| Formula | Space group | Case | Method | Remark | Result |
|---|---|---|---|---|---|
| Al(acac)I* → Al(acac)* + I* on the Al/Ir-terminated IrAl(110) surface | - | acac: acetylacetonate | r2SCAN+rVV10//rev-vdW-DF2 | this method puts whole depositions too far uphill | energy change of the surface reaction, each species adsorbed on its own -0.33 eV |
| amorphous In-Zn oxide (In:Zn = 5:1) | - | O atom (bonded to 4 In; 3.20 Å from the defect) at interstitial H (charge +1; as a hydroxyl; nearest metals In at 2.5 Å, In at 2.7 Å, In at 2.8 Å, In at 2.8 Å and In at 2.9 Å) | DFT-r2SCAN | such values missed their lab check; a learned potential made the glass | nuclear quadrupole coupling constant C_Q of ¹⁷O -1.32 MHz; asymmetry parameter η of the electric field gradient tensor 0.61 |
| aqueous cleavage of the Si-O bond of Si(OH)2-O in the ring Si(OH)2O(Si(OH)2O) (a cluster model of strained SiO2) by OH⁻ | - | 3 further explicit waters, etchant at 1 mol/L, associative path | PBE0-D3(BJ)/SMD//B3LYP-D4 | this method missed its lab check; the change with temperature is unreliable | common logarithm of the transition-state theory (TST) rate per bond per second in 1 molar etchant at 80 °C 6.7 |
| Rh on Ru's site in amorphous Ru50Zr50 | - | mean over sites | DFT-r2SCAN | not checked against measurements; a learned potential made the glass | E$_{sub}$ (vs. bulk Rh and bulk Ru) -0.78 eV |
| surface reaction SiClF$_{3}$_ads → SiF$_{3}$_ads + Cl_ads on NiSi(111), Ni/Si termination | - | - | RPBE//rev-vdW-DF2 | not checked against measurements | energy change of the surface reaction, each species adsorbed on its own -1.14 eV |
| β-Si$_{3}$N$_{4}$(0001) termination carrying 6.0 NH$_{2}$ + 6.0 NH per nm² | - | C atom (in C10H24N3W; bonded to 3 H and N; one of 2 alike) of the adsorbed product of the step N-H* + W(NtBu)2(NMe2)2 → N-W(NtBu)2(NMe2)* + HNMe2, coverage 0.67 per nm² | HSE06 ΔSCF on r2SCAN+rVV10 geometries | its lab check passed, but had no case like this; the product may have lower forms | C 1s XPS peak position on a binding-energy scale zeroed at the adsorbate-free surface's vacuum level and calibrated with one measured line 289.89 eV |
| wurtzite AlN co-doped with Be (4.17% of cation sites) and Hf (4.17% of cation sites) | - | stress-free, one quasi-random Al44Be2Hf2N48 cell, uniform polarization reversal through the layered hexagonal structure | HSE06 on r2SCAN+rVV10 geometries | - | computed VBM–CBM gap (at the transition state) 4.29 eV |
| clean TiN(100) | - | reaction MoOCl4 → MoOCl3* + Cl* at a full inhibitor layer of butylphosphonic acid (bound by BuPO3H2 → PC4H10O3* + ½ H2; 5.6 per nm²), 1.78 nm² cell, gas at 10 Pa | transition-state theory on r2SCAN+rVV10 | not checked against measurements; a surface atom is drawn up, over an unknown barrier; each molecule is taken to wait as the bound ion; from a constrained structure, not a true saddle; its electronic state is in doubt; the adsorbed precursor is ionized, so this holds only at about one per cell; the final products' energy is unknown; with estimated vibrations | log10 of net reaction events per site per second at 250 °C, disregarding competing reactions -47.3; log10 of net reaction events per site per second at 400 °C, disregarding competing reactions -36.7; log10 of net reaction events per site per second at 550 °C, disregarding competing reactions -30.3 |
| Cu at the Σ5 (310)[001] symmetric tilt grain boundary of Rh (fcc) | - | substituting for Rh, 4.38 solute atoms per nm² | LAK + Landauer transport | the same calculation in r2SCAN missed its lab check on pure metals' clean boundaries; may not be converged | solute contribution to the specific grain boundary resistance 0.074 fΩ m²; AR 0.577 fΩ m²; R̄ 57.8 %; Landauer conductance per unit area 1.003 ×10¹⁵ S/m² |
| amorphous SiO$_{2}$ with 4.1×10¹⁴ OH/cm² | - | HfCl4 adsorbed on a full inhibitor layer of trimethoxy(propyl)silane (bound by Si(nPr)(OMe)3 + H* → SiC5H13O2* + CH4O; 2.8 per nm²), 1.45 nm² cell, gas at 10 Pa | transition-state theory on optB88-vdW//r2SCAN+rVV10 | not checked against measurements; one patch of a glass that a learned potential made; the slab has a lower form; with estimated vibrations | log10 of the fractional coverage of physisorbed or chemisorbed intact molecules in equilibrium with the gas at 250 °C, not counting reactions -5.1 |
| wurtzite-phase Al$_{0.67}$Sc$_{0.33}$N(0001) layer between two aluminum (111) contacts held at the same potential | - | 8 cation planes thick, ordered alloy with zigzag chains of the rarer cation, fcc Al strained to fit the film, abrupt single-domain model, with 2/3 N added for each outermost cation at its top interface, polarized away from the top interface, planes counted from the interface that the polarization points away from | r2SCAN+rVV10 | not checked against measurements; an electrode reconstructed | out-of-plane component of the cation–anion relative polar displacement for cation layer 7 0.50 Å; out-of-plane component of the cation–anion relative polar displacement for cation layer 8 0.54 Å |
| hexagonal gallium mononitride | - | point defect W$_\text{Ga}$, charge +3, no free-carrier scattering, 1e20 defects/cm³ | PBEsol (partly with r2SCAN force constants) + T-matrix and Boltzmann transport | the same calculation in r2SCAN missed its lab check on dopants that give free carriers; from a small supercell, whose images affect the defect strongly | average inverse relaxation time for phonon-defect scattering at 1 THz (mass term only) 0.15 ns⁻¹; average inverse relaxation time for phonon-defect scattering at 1.5 THz (mass term only) 0.95 ns⁻¹; average inverse relaxation time for phonon-defect scattering at 2 THz (mass term only) 4.4 ns⁻¹; average inverse relaxation time for phonon-defect scattering at 3 THz (mass term only) 88 ns⁻¹; average inverse relaxation time for phonon-defect scattering at 4 THz (mass term only) 64 ns⁻¹; average inverse relaxation time for phonon-defect scattering at 6 THz (mass term only) 31 ns⁻¹ |
| gas-phase dissociative ionization e⁻ + InMe2(OSiH3) → InMe(OSiH3)⁺ + CH3 + 2 e⁻ | - | - | PBE0-D3(BJ)//ωB97X-D3(BJ) | not checked against measurements | thermochemical onset at 0 K 9.29 eV |
| 4H-carborundum | P6$_{3}$mc, hexagonal | point defect Pt$_\text{Si}$, 4H polytype, hexagonal (h) Si site, charge +2 | DFT-r2SCAN | - | platinum–carbon distance for the 3 closest carbon neighbors 2.00 Å; Pt–C stretching force constant for the 3 nearest C neighbors 9.2 eV/Å²; d(Pt–C) for the 4th nearest C atom 2.03 Å; spring constant along the line from platinum to the 4th closest carbon atom 8.6 eV/Å² |
| gas-phase reaction Zn(acac)2 + HF → ZnF(acac) + Hacac | - | acac: acetylacetonato | PBE0-D3(BJ) | not checked against measurements | reaction enthalpy at 298 K 55.5 kJ mol⁻¹; reaction entropy change at 298 K, 1 bar 60 J/(mol K) |
| the Ni adatom on Al/Ni-terminated CsCl-type NiAl(211) | - | ideal cut | DFT-r2SCAN | not checked against measurements; its lowest form is Ni on Al's site plus Al adatom; uses lower magnetic states in which it wasn't relaxed | hTST prefactor for jumps across [01$\bar{1}$] 4.0 THz; magnitude of the imaginary frequency at the saddle point, across [01$\bar{1}$] 2.8 THz |